scission of surface-bound SiF2CH3 into surface-bound CH3 and SiF2 on the Ni/Si termination of NiSi(111) | rev-vdW-DF2 (remark: a stray imaginary mode, so a lower structure may lie near) | d(C–Si) at the transition state for the bond being cleaved: 2.07 Å | magnitude of the imaginary vibrational wavenumber at the saddle point, slab kept rigid: 143 cm-1 | net Bader charge of the adsorbate at the transition state: -0.13 e | ZPVE correction to the forward barrier height: -0.05 eV
the reaction SiC* → C* + Si* on Al/Ir-terminated IrAl(110) | rev-vdW-DF2 | d(C–Si) at the transition state for the bond being cleaved: 2.55 Å | magnitude of the imaginary vibrational wavenumber at the saddle point, slab kept rigid: 102 cm-1 | net Bader charge of the adsorbate at the transition state: -0.94 e | ZPVE correction to the forward barrier height: -0.03 eV
SiH2CH3(a) → CH3(a) + SiH2(a) at the Si-terminated NbSi2(10-12) surface | rev-vdW-DF2 | d(C–Si) at the transition state for the bond being cleaved: 2.21 Å | magnitude of the imaginary vibrational wavenumber at the saddle point, slab kept rigid: 289 cm-1 | net Bader charge of the adsorbate at the transition state: -0.47 e | ZPVE correction to the forward barrier height: -0.02 eV
SiClCH3(ads) → CH3(ads) + SiCl(ads) on Mo(110) | rev-vdW-DF2 | d(C–Si) at the transition state for the bond being cleaved: 2.21 Å | magnitude of the imaginary vibrational wavenumber at the saddle point, slab kept rigid: 258 cm-1 | net Bader charge of the adsorbate at the transition state: -0.61 e | ZPVE correction to the forward barrier height: -0.08 eV